Calculated properties

compound & system & theory & remark & transition level above valence band of orthorhombic HfO2 (+2/0) [eV] \\
\hline
O vacancy close to the o-HfO₂(100)/a-SiO₂ heterointerface & 3.0 Å into orthorhombic HfO₂ from interface 2, site bonded to 4 Hf & TASK & one site in one model; the defect moves or rebonds away from this site; a nearby site is lower; a lower state of another sort isn't counted; the same calculation in HSE06 missed its lab check & 3.79 \\